First-principles data

crystal, case, functional, remark, "core-level Mg 2p3/2 binding energy (from the vacuum level of the adsorbate-free surface, calibrated to one measured line) [eV]"
clean MgO(100), "surface Mg atom (bonded to 5 O; 2.2 Å below the adsorbate-free surface's top heavy atom) beside intact adsorbed SiCl4, adsorbed at a surface density of 0.71 × 10¹⁴ per cm²", r²SCAN ΔSCF on r²SCAN+rVV10 geometries, "its lab check passed, but had no case like this; its calibration, in a metal, may not carry over; a bond of the surface opens", 53.63